First-principles data

- wurtzite AlN (P63mc), Tc on Al's site, charge -1, spin 5/2, about C3v symmetry, nucleus: N with 4 Al at 1.89 to 1.90 Å, 3.16 Å from the atom with the most spin: HSE06 principal ¹⁴N hyperfine value (smallest in size) 1.94 MHz, principal ¹⁴N hyperfine value (middle in size) 1.94 MHz, principal ¹⁴N hyperfine value (largest in size) 3.01 MHz, core-polarization part of the isotropic ¹⁴N hyperfine coupling -0.19 MHz
- wurtzite gallium mononitride (P63mc), scandium–iron complex (Sc_Ga–Fe_Ga), charge +1, spin 2, about C1 symmetry, nucleus: N with 1 Fe at 1.94 Å and 3 Ga at 1.96 to 1.97 Å, 1.94 Å from the atom with the most spin, mean of 2 alike: HSE06 principal ¹⁴N hyperfine value (smallest in size) 4.82 MHz, principal ¹⁴N hyperfine value (middle in size) 6.17 MHz, principal ¹⁴N hyperfine value (largest in size) 10.3 MHz, core-polarization part of the isotropic ¹⁴N hyperfine coupling -1.85 MHz